the reaction CHCHCHCCHCHO* + O* → CHCHCHCCHCO* + OH* on Ir(111) was studied in rev-vdW-DF2 (remark: this method missed its lab check), where its activation barrier with respect to the separately adsorbed reactants equals 1.67 eV.
Within PBEsol + Boltzmann transport with a constant mean free path, Ca₃Ir₄Ge₄ (calcium iridium germanide) (I4̄3m) (r2SCAN-relaxed structure) (remark: not checked against measurements) is found to have a transverse orbital magnetoresistance ratio averaged over three axes for field times mean free path of 100 T nm of 2.3 %, a transverse orbital magnetoresistance ratio averaged over three axes for field times mean free path of 1000 T nm of 62 %, a relative resistivity change from orbital motion in a longitudinal magnetic field, averaged over three axes at Bℓ = 100 T nm of 1.4 % and a relative resistivity change from orbital motion in a longitudinal magnetic field, averaged over three axes at Bℓ = 1000 T nm of 28 %.
the reaction H2* → 2 H* on Mo(110) precovered with 10.7 H per nm² (1.12 nm² cell) was studied in r²SCAN+rVV10//rev-vdW-DF2 (remark: not checked against measurements; it may split as it lands), where its ΔE_rxn (species adsorbed separately) equals -1.20 eV.
Within r²SCAN-D4/SMD//B3LYP-D4, the aqueous cleavage of the Al-O bond of Al(OH)2(H2O)-OAl(OH)2(H2O) (a cluster model of Al2O3) by oxalic acid (1 M etchant, 3 more waters treated explicitly, bond from the metal to the incoming group forms first) (remark: this method missed its lab check; includes the metal's uptake of water; the metal may hold too few waters; forms with a further bridge, which can be much lower, were left out) is found to have a ΔG_RC relative to isolated reactants (T = 25 °C) of -18.2 kJ/mol, a relative Gibbs free energy of TS1 (Al-O bond forming and 2 H transfers, 25 °C, separated reactants set to zero) of -11.1 kJ/mol, a free energy of intermediate 1 (bond not yet cleaved, new ligand other than water bound to the metal) at 25 °C with respect to the separated reactants of -50.5 kJ/mol, a Gibbs free energy of the second intermediate (bond intact, new non-water ligand on the metal) relative to the separated reactants at 25 °C of -111.3 kJ/mol, a G(TS3, Al-O breaking) − ΣG(isolated reactants) at 25 °C of -38.8 kJ/mol and a ΔG of the product complex vs. separated reactants (25 °C) of -74.1 kJ/mol.
Within hybrid DFT (HSE06), a sodium dopant on a hafnium site in monoclinic HfO₂ (spin state with total moment 0 μB for defect charge -1 and 1 μB for defect charge -2) (remark: one charge is never the lowest (negative U); from an extrapolated curve; such values missed their lab check) is found to have a Franck–Condon relaxation energy in charge state -1 after a vertical transition from charge state -2 of 3.09 eV.
Within LAK on r²SCAN geometries, a Zn atom (bonded to 4 O; 2.87 Å from the defect) at an O vacancy holding two H (charge +2; as one H on metal and a hydroxyl; the missing O was bonded to 1 In and 3 Zn; nearest metals Zn at 1.9 Å, In at 1.9 Å, Zn at 2.0 Å, Zn at 3.1 Å and Zn at 3.2 Å) in amorphous InGaZnO₄ with a low mass density of 4.75 g cm⁻³ (remark: such values missed their lab check; a learned potential made the glass) is found to have a ⁶⁷Zn quadrupolar coupling constant C_Q of -7.1 MHz.
Within DFT (r2SCAN), an O atom (bonded to 4 Zn; 3.01 Å from the defect) at an O vacancy (charge 0; the missing O was bonded to 2 Ga and 1 Zn; nearest metals Ga at 1.4 Å, Ga at 1.6 Å, Zn at 1.7 Å, Zn at 3.3 Å and Zn at 3.4 Å) in a-Ga-Zn-O (cation ratio Ga:Zn = 1:5) (remark: not checked against measurements; a learned potential made the glass; with the core hole its sign may differ) is found to have a ΔE_B(O 1s, initial state) with respect to the pristine-film O average of 0.17 eV and a defect-induced initial-state shift in the O 1s binding energy of the same atom of 0.07 eV.
Within harmonic transition-state theory on optB88-vdW//rev-vdW-DF2, Cl atom transfer from adsorbed SiCl₃CH₂CHCH₂ to the Si-terminated CoSi₂(111) surface, leaving SiCl₂CH₂CHCH₂* (remark: the same calculation in rev-vdW-DF2 missed its lab check on barriers) is found to have a log10 of the forward rate constant in s⁻¹ at 200 °C of 1.7, a log10 of the forward rate constant in s⁻¹ at 300 °C of 3.6, a log10 of the forward rate constant in s⁻¹ at 400 °C of 4.9, a log10 k_b (s⁻¹ per site, unit coverages) at 300 °C of -2.3 and a log10 of the reaction probability per gas-surface collision at 300 °C of -9.7.